{"formula": "B3Nb2Zr2", "sg": "C2/m, monoclinic", "xc": "PBEsol", "density of states within about 0.2 eV of the Fermi level [states/eV per atom]": 0.540, "shear modulus (Hill average) [GPa]": 94.93, "Young's modulus (Hill average) [GPa]": 237.9, "Poisson's ratio (Hill average)": 0.253, "longitudinal speed of sound in a polycrystal [km/s]": 6.669, "transverse speed of sound in a polycrystal [km/s]": 3.836}
{"formula": "tantalum dioxide", "sg": "R-3m, rhombohedral", "xc": "r²SCAN+D3(BJ)", "density of states within about 0.2 eV of the Fermi level [states/eV per atom]": 0.733, "elastic constant C11 [GPa]": 120.7, "elastic constant C12 [GPa]": 273.1, "elastic constant C13 [GPa]": 30.49, "elastic constant C33 [GPa]": 44.26, "elastic constant C44 [GPa]": 11.38}
{"formula": "Nb2SeTe5Zr", "sg": "P3m1, trigonal", "case": "-1.2% biaxial strain in the (0001) plane", "xc": "rev-vdW-DF2", "density of states within about 0.2 eV of the Fermi level [states/eV per atom]": 0.686, "energy relative to the unstrained cell [meV/atom]": 2.848, "mean in-plane stress, positive in tension [GPa]": -1.337}
{"formula": "ordered InAs0.2Sb0.8", "sg": "R-3m, rhombohedral", "case": "at 6 GPa", "xc": "vdW-DF2", "density of states within about 0.2 eV of the Fermi level [states/eV per atom]": 0.598}
{"formula": "Ag3SH2", "sg": "Immm", "case": "on the lattice of Ag3SF2", "xc": "PBEsol", "density of states within about 0.2 eV of the Fermi level [states/eV per atom]": 0.289}
{"formula": "molybdenum monocarbide", "sg": "P63/mmc, hexagonal", "xc": "GW (G0W0@PBE)", "density of states within about 0.2 eV of the Fermi level [states/eV per atom]": 0.396, "mean Fermi velocity [10⁵ m/s]": 4.484}
{"formula": "Ag4Au5Sb", "sg": "P3m1, trigonal", "xc": "r2SCAN", "density of states within about 0.2 eV of the Fermi level [states/eV per atom]": 0.252}
{"formula": "hexagonal tungsten carbide", "case": "+1.5% uniaxial strain along [11-20]", "xc": "LDA", "density of states within about 0.2 eV of the Fermi level [states/eV per atom]": 0.130}
{"formula": "CoNiSi2Zr2", "sg": "C2/m, monoclinic", "xc": "optB86b-vdW", "density of states within about 0.2 eV of the Fermi level [states/eV per atom]": 0.609}
{"formula": "Cd2FeRh4Zn", "sg": "P4/mmm, tetragonal", "case": "on the lattice of FeRh4ZnIn2", "xc": "r2SCAN", "density of states within about 0.2 eV of the Fermi level [states/eV per atom]": 0.565, "spin polarisation near the Fermi level [%]": -18.19, "largest spin moment on one atom [μB]": 3.530, "orbital moment of the most magnetic element [μB]": 0.072}
{"formula": "Fe3Mo", "sg": "Pm-3n, cubic", "xc": "r2SCAN", "remark": "doubtful", "density of states within about 0.2 eV of the Fermi level [states/eV per atom]": 0.249, "spin polarisation near the Fermi level [%]": -60.21, "shear modulus (Hill average) [GPa]": 92.72, "Young's modulus (Hill average) [GPa]": 240.7, "elastic constant C11 [GPa]": 425.9, "elastic constant C12 [GPa]": 85.29}
{"formula": "Bi2GaIn2P", "sg": "I-4m2, tetragonal", "xc": "PBEsol+D3(BJ)", "density of states within about 0.2 eV of the Fermi level [states/eV per atom]": 0.091}
{"formula": "TaMo6", "sg": "R-3m", "xc": "mBEEF", "density of states within about 0.2 eV of the Fermi level [states/eV per atom]": 0.475}
{"formula": "Lu3Si2Zn4", "sg": "P-62m, hexagonal", "xc": "HSEsol+SOC", "density of states within about 0.2 eV of the Fermi level [states/eV per atom]": 0.276}
{"formula": "InNb3", "sg": "Pm-3n, cubic", "case": "+2% biaxial strain in the (001) plane, other dimensions held", "xc": "MS0", "density of states within about 0.2 eV of the Fermi level [states/eV per atom]": 1.496, "energy relative to the unstrained cell [meV/atom]": 15.29, "mean in-plane stress, positive in tension [GPa]": 6.664}
{"formula": "Se3Te3TiZr2", "sg": "P3m1, trigonal", "case": "at 1.5 GPa", "xc": "r²SCAN+D3(BJ)", "density of states within about 0.2 eV of the Fermi level [states/eV per atom]": 0.255}
{"formula": "Ba2BiPt4Sn3", "sg": "P-4m2, tetragonal", "xc": "LDA", "density of states within about 0.2 eV of the Fermi level [states/eV per atom]": 0.502}
{"formula": "Hg2MgTe3", "sg": "P-3m1, trigonal", "xc": "LAK", "density of states within about 0.2 eV of the Fermi level [states/eV per atom]": 0.638}
{"formula": "Al5Co3Ti", "sg": "Imm2, orthorhombic", "xc": "MS2", "density of states within about 0.2 eV of the Fermi level [states/eV per atom]": 0.545}
{"formula": "AgCoInSb", "sg": "P2/m, monoclinic", "xc": "mBEEF", "density of states within about 0.2 eV of the Fermi level [states/eV per atom]": 0.518}
{"formula": "B2 AgLa", "xc": "r2SCAN", "remark": "doubtful: the average over energy may be far from the value at the Fermi level itself, and can even change the other way", "density of states within about 0.2 eV of the Fermi level [states/eV per atom]": 0.839}
{"formula": "D019 WCo3", "sg": "P63/mmc", "case": "spins alternating (0001) planes", "xc": "PBEsol", "density of states within about 0.2 eV of the Fermi level [states/eV per atom]": 1.009, "largest spin moment on one atom [μB]": 0.000, "energy relative to the ferromagnetic start [meV per Co atom]": 3.39}
{"formula": "Au3Ni5", "sg": "I-4m2", "xc": "LDA", "density of states within about 0.2 eV of the Fermi level [states/eV per atom]": 1.582, "spin polarisation near the Fermi level [%]": -67.65, "largest spin moment on one atom [μB]": 0.469}
{"formula": "ordered PtSi0.25Ge0.75", "sg": "Pmm2, orthorhombic", "xc": "r2SCAN", "density of states within about 0.2 eV of the Fermi level [states/eV per atom]": 0.778}
{"formula": "body-centered cubic silver", "case": "at 2.5 GPa", "xc": "AM05", "density of states within about 0.2 eV of the Fermi level [states/eV per atom]": 0.273, "mean Fermi velocity [10⁵ m/s]": 14.03}
{"formula": "Cu3GePd4", "sg": "I4/mmm, tetragonal", "case": "+2.4% biaxial strain in the (001) plane, other dimensions held", "xc": "PBEsol", "density of states within about 0.2 eV of the Fermi level [states/eV per atom]": 0.338, "energy relative to the unstrained cell [meV/atom]": 16.93, "mean in-plane stress, positive in tension [GPa]": 8.130}
{"formula": "AgAlCuNi", "sg": "Pmmm, orthorhombic", "xc": "SCAN", "density of states within about 0.2 eV of the Fermi level [states/eV per atom]": 0.408, "mean Fermi velocity [10⁵ m/s]": 6.131}
{"formula": "Bi4Ta3", "sg": "I4/mmm, tetragonal", "xc": "WC", "density of states within about 0.2 eV of the Fermi level [states/eV per atom]": 0.899}
{"formula": "Cd4La3", "sg": "Immm, orthorhombic", "case": "on the lattice of La3Ga4", "xc": "SOGGA", "density of states within about 0.2 eV of the Fermi level [states/eV per atom]": 1.453}
{"formula": "FeSi-type chromium monosilicide", "case": "-1.5% uniaxial strain along [110]", "xc": "r2SCAN", "density of states within about 0.2 eV of the Fermi level [states/eV per atom]": 0.965, "energy relative to the unstrained cell [meV/atom]": 2.912, "uniaxial stress, positive in tension [GPa]": -5.266}
{"formula": "NiTa2", "sg": "I4/mmm, tetragonal", "case": "on the lattice of Ta2Pt", "xc": "revTPSS", "density of states within about 0.2 eV of the Fermi level [states/eV per atom]": 1.055, "mean Fermi velocity [10⁵ m/s]": 3.625}
{"formula": "RhTa", "sg": "Pm-3m, cubic", "xc": "PBEsol+SOC", "density of states within about 0.2 eV of the Fermi level [states/eV per atom]": 1.428}